{"formula": "six-coordinate site of α-AlF3(01-12)", "case": "reaction Al(CO)* + 3 F* → Al vacancy + AlF3(CO)(g) at a top Al atom (originally bonded to 6 F), 1.92 nm² cell", "xc": "ωB97M-V//r²SCAN+rVV10", "remark": "not checked against measurements; a state may be metastable", "desorption energy (E_des) of the etch product [eV]": 5.18}